Calculated properties

When CdAgCu2 (P4/mmm) is calculated with PBEsol, the ρ_calc is 9.793 g/cm3, the a-axis lattice constant is 4.048 angstrom, the c is 3.595 angstrom and the average nearest-neighbor distance at the 12-coordinate Cd site is 2.759 angstrom.
We ran PBE on BaSrSn2S6 (P-6m2) and found that its V/N is 27 Å^3/atom.